First-principles data

crystal & space group & system & method & result \\
\hline
aluminum vanadate & F-43m & - & GW (G₀W₀@r²SCAN) & theoretical largest energy gap near the Fermi level 6.543 eV; theoretical occupied-unoccupied gap 6.543 eV \\
(10-10)-oriented Al₃PAs₂ surface & P6₃mc & film thickness 6.9 Å & DFT-PBEsol & IP 5.45 eV \\